{"compound": "amorphous InGaZnO4 of low density (5.24 g/cm³)", "system": "O atom (bonded to 2 In and 1 Zn; 3.21 Å from the defect) at interstitial H (charge +1; as a hydroxyl; nearest metals Zn at 2.7 Å, Zn at 2.7 Å, Zn at 2.7 Å, Zn at 3.5 Å and In at 3.8 Å)", "method": "r2SCAN", "remark": "such values missed their lab check; a learned potential made the glass; the sign means little, as η is near 1", "¹⁷O NMR quadrupolar coupling parameter C_Q [MHz]": -4.60, "EFG asymmetry parameter η": 0.97}